Simulation summary

* hexagonal ScCo<sub>3</sub>B<sub>2</sub> (P6/mmm), C substitutional on B, 16.7% C doping: PBE lattice constant a 4.881 Å, unit-cell edge length c 2.950 Å, ⟨d⟩ from the doped site to its 6 NNs 1.962 Å, volume change per atom -0.815 %